Computed values

With PBE, we obtain for bismuth (Bi) (C2/m, no. 12) a shortest distance from Bi to another atom of 3.212 Å.